| Crystal | Symmetry | System | Method | Remark | Result |
|---|---|---|---|---|---|
| quartz (silicon dioxide) | P3_221 | defect pair of sodium in an interstitial position and carbon at the silicon position, charge +1, C1 symmetry, local vibrational mode: the 5th highest of 5, in a phonon gap | r2SCAN | may lie within the host's longitudinal optical band | share of the mode's kinetic energy (on a nearby Si, the lower in share of 2 such) 0.10; share of the mode's kinetic energy (on a nearby O) 0.02 |
| diamond cubic Si | Fd-3m | B on Si's site next to Sb on Si's site, charge 0, C3v symmetry, local vibrational mode: the highest of 2, 2-fold degenerate | r2SCAN | - | share of the mode's kinetic energy (on the defect's B) 0.80; share of the mode's kinetic energy (on a Si 2.08 Å from the defect's B, the highest in share of 3 such) 0.06; share of the mode's kinetic energy (on a Si 2.08 Å from the defect's B, the 2nd highest in share of 3 such) 0.06; share of the mode's kinetic energy (on a Si 2.08 Å from the defect's B, the 3rd highest in share of 3 such) 0.06 |
| gallium(III) nitride (GaN) | - | defect pair of fluorine at the nitrogen position and boron at the gallium position, charge 0, C3v symmetry, local vibrational mode: the 3rd highest of 5 | r2SCAN | may lie within the host's longitudinal optical band | share of the mode's kinetic energy (on an N 1.61 Å from the defect's B, the higher in share of 2 such) 0.26; share of the mode's kinetic energy (on an N 1.61 Å from the defect's B, the lower in share of 2 such) 0.24; share of the mode's kinetic energy (on the defect's F) 0.15; share of the mode's kinetic energy (on the defect's B) 0.13; share of the mode's kinetic energy (on an N 1.62 Å from the defect's B) 0.10 |
| 4H-silicon carbide | P6_3mc | defect pair of phosphorus at the silicon position and carbon on the silicon site, 4H polytype, charge +1, C1 symmetry, local vibrational mode: the 5th highest of 7, mostly of atoms other than the defect's C and P, in a phonon gap | r2SCAN | - | share of the mode's kinetic energy (on a C 1.68 Å from the defect's C, the higher in share of 2 such) 0.16; share of the mode's kinetic energy (on a C 1.67 Å from the defect's C) 0.12; share of the mode's kinetic energy (on a C 1.72 Å from the defect's C) 0.12; share of the mode's kinetic energy (on a C 1.84 Å from the defect's P) 0.11; share of the mode's kinetic energy (on a C 1.81 Å from the defect's P) 0.07; share of the mode's kinetic energy (on the defect's C) 0.06 |